DFT results

We ran r2SCAN on CuAu4ZnAl2 [R-3m] and found that its CIELAB lightness is 85, its CIELAB a* (+ red, − green) is 0.00, its b* (CIELAB color) is 0.00 and its CIELAB chroma C* is 0.00.

When IrSi4P4 [P1] is calculated with r2SCAN, the CIELAB lightness is 60, the CIELAB a* (+ red, − green) is -1, the b* (CIELAB color) is -14 and the CIELAB chroma C* is 15.

We ran r2SCAN on AgAu6Zn2 [C2/m] and found that its CIELAB lightness is 89, its CIELAB a* (+ red, − green) is 4, its b* (CIELAB color) is 22 and its CIELAB chroma C* is 22.

When TaPd8Zn2 [C2/m] is calculated with r2SCAN, the CIELAB lightness is 82, the CIELAB a* (+ red, − green) is -1, the b* (CIELAB color) is -1 and the CIELAB chroma C* is 2.

When La12Ni6Au [Im-3] is calculated with r2SCAN, the CIELAB lightness is 81, the CIELAB a* (+ red, − green) is 1, the b* (CIELAB color) is 5 and the CIELAB chroma C* is 5.

When La6As3P2O [C2/m] is calculated with r2SCAN+rVV10, the CIELAB lightness is 62, the CIELAB a* (+ red, − green) is 3, the b* (CIELAB color) is 1 and the CIELAB chroma C* is 3.

When Nb12RhAu3 [Pmmm] is calculated with r2SCAN, the CIELAB lightness is 85, the CIELAB a* (+ red, − green) is -1, the b* (CIELAB color) is -1 and the CIELAB chroma C* is 1.

We ran r2SCAN on Sc3RhGa3Sn2 [P-62m] and found that its CIELAB lightness is 76, its CIELAB a* (+ red, − green) is 0.00, its b* (CIELAB color) is -2 and its CIELAB chroma C* is 2.